[DFT-r2SCAN] Y3Ni7Zn2 (R-3m): worst-axis resistivity scaling figure of merit ρ0 × λ = 29.2 ×10⁻¹⁶ Ω m²
[r2SCAN+rVV10] PtSr3I3 (P21/m): worst-axis resistivity scaling figure of merit ρ0 × λ = 433 ×10⁻¹⁶ Ω m², degree of spin polarization of the current = 7 %
[DFT-r2SCAN] Pt7TiCa2P3 (I-4m2): worst-axis resistivity scaling figure of merit ρ0 × λ = 63.4 ×10⁻¹⁶ Ω m²
[DFT-r2SCAN] ordered Ni3As0.5P0.5 (Amm2): worst-axis resistivity scaling figure of merit ρ0 × λ = 13.5 ×10⁻¹⁶ Ω m²
[DFT-r2SCAN] GaCo3Mo2 (P63/mmc): worst-axis resistivity scaling figure of merit ρ0 × λ = 15.5 ×10⁻¹⁶ Ω m², degree of spin polarization of the current = -23 %
[DFT-r2SCAN] Ti2N2S (P63/mmc): worst-axis resistivity scaling figure of merit ρ0 × λ = 546 ×10⁻¹⁶ Ω m²
[DFT-r2SCAN] Sc4GeN2S (P-6m2): worst-axis resistivity scaling figure of merit ρ0 × λ = 353 ×10⁻¹⁶ Ω m²
[DFT-r2SCAN] CaTiIr2Al (I-4m2): worst-axis resistivity scaling figure of merit ρ0 × λ = 19.3 ×10⁻¹⁶ Ω m²
[DFT-r2SCAN] AlIrHf (Pnma): worst-axis resistivity scaling figure of merit ρ0 × λ = 26.1 ×10⁻¹⁶ Ω m²
[DFT-r2SCAN] TaVMo3 (Cmcm): worst-axis resistivity scaling figure of merit ρ0 × λ = 10.4 ×10⁻¹⁶ Ω m²
[DFT-r2SCAN] Sn2La3O (Pnma): worst-axis resistivity scaling figure of merit ρ0 × λ = 445 ×10⁻¹⁶ Ω m²
[DFT-r2SCAN] RhScAs (P-62m): worst-axis resistivity scaling figure of merit ρ0 × λ = 25.3 ×10⁻¹⁶ Ω m²
[DFT-r2SCAN] CaIrZnSn (Cmc21): worst-axis resistivity scaling figure of merit ρ0 × λ = 38.5 ×10⁻¹⁶ Ω m²
[DFT-r2SCAN] CoNb4Ge (P4/mcc): worst-axis resistivity scaling figure of merit ρ0 × λ = 22.1 ×10⁻¹⁶ Ω m²
[DFT-r2SCAN] Ga2Ag2Sr (I4/mmm): worst-axis resistivity scaling figure of merit ρ0 × λ = 15.5 ×10⁻¹⁶ Ω m²
[DFT-r2SCAN] In3Nb4Sc2C3 (C2/c): worst-axis resistivity scaling figure of merit ρ0 × λ = 42.0 ×10⁻¹⁶ Ω m²
[DFT-r2SCAN] AlMnCu2Se4 (I-42m): worst-axis resistivity scaling figure of merit ρ0 × λ = 45.0 ×10⁻¹⁶ Ω m², degree of spin polarization of the current = 100 %
[DFT-r2SCAN] PtRh5Fe4 (P4/mmm): worst-axis resistivity scaling figure of merit ρ0 × λ = 31.8 ×10⁻¹⁶ Ω m², degree of spin polarization of the current = 52 %
[DFT-r2SCAN] RuMg3Y4 (P4/mmm): worst-axis resistivity scaling figure of merit ρ0 × λ = 19.4 ×10⁻¹⁶ Ω m², degree of spin polarization of the current = -3 %
[DFT-r2SCAN] GaPt9Nb2 (P4/mmm): worst-axis resistivity scaling figure of merit ρ0 × λ = 44.7 ×10⁻¹⁶ Ω m²
[DFT-r2SCAN] Zn2Au7Ca2 (C2/m): worst-axis resistivity scaling figure of merit ρ0 × λ = 29.5 ×10⁻¹⁶ Ω m²
[DFT-r2SCAN] FeZn5 (Cm): worst-axis resistivity scaling figure of merit ρ0 × λ = 14.9 ×10⁻¹⁶ Ω m², degree of spin polarization of the current = 72 %
[DFT-r2SCAN] NiCaGe2Si (I4mm): worst-axis resistivity scaling figure of merit ρ0 × λ = 17.2 ×10⁻¹⁶ Ω m²
[DFT-r2SCAN] Zn2RuLa6 (Amm2): worst-axis resistivity scaling figure of merit ρ0 × λ = 48.7 ×10⁻¹⁶ Ω m²